PET-MAD-S 1.6 (machine-learned potential) run on tetragonal ReMoO6 (space group P4/mmm) finished: atomic volume = 13.4 Å³/atom
PBE run on rhombohedral Ag3Au3Sn2 (space group R-3m) finished: DOS near EF (about ±0.2 eV) = 0.259 states/eV per atom
PBE+D3(BJ) run on beta-GaS (space group P63/mmc), -2.25% biaxial strain in the (0001) plane, other dimensions held finished: mean NN distance = 2.316 Å, shortest center-to-vertex distance in the S coordination polyhedron = 2.316 Å, maximum first-shell S–neighbour separation r_max = 2.316 Å
PW91 run on trigonal Ta2Nb3VN6 (space group P3m1), P3m1 chemical order, 0% hetero-pairs (remark: doubtful: it includes the strain energy of another functional's geometry) finished: ΔE relative to the P3m1 ordered structure (10% unlike pairs) = 1.488 meV atom⁻¹